Computed values

V2Re7 in P-3m1, -2.4% biaxial strain in the (0001) plane, other dimensions held | r2SCAN | calculated electronic band gap 0.00 eV